Simulation summary

Compound  Symmetry  Method  Lowest optical-branch frequency at the BZ center (negative for an imaginary mode) [cm-1]
In2SeS  Pmn21  DFT (PBE)  35.11